[transition-state theory on ωB97M-V//r2SCAN+rVV10] SiOCH, modeled as methylated amorphous SiO2 with 2.8 Si-CH3 and 1.4 OH per nm², reaction [CH3O3S]* + Ru(EtCp)2 → EtCp* + [CH3O3S]Ru(EtCp) (Ru(EtCp)2 = bis(ethylcyclopentadienyl)ruthenium) at a full inhibitor layer of methanesulfonic acid (bound by MeSO3H + OH* → CH3SO3* + H2O; 0.7 per nm²), 1.45 nm² periodic slab, gas held at 10 Pa (remark: not checked against measurements; a higher saddle may lie on the way; from a constrained structure, not a true saddle; one patch of a glass that a learned potential made; the slab may have a lower form; with estimated vibrations): log10 of net reaction events per site per second at 150 °C, disregarding competing reactions = -41.7, log10 of net reaction events per site per second at 250 °C, disregarding competing reactions = -33.9, log10 of net reaction events per site per second at 350 °C, disregarding competing reactions = -28.7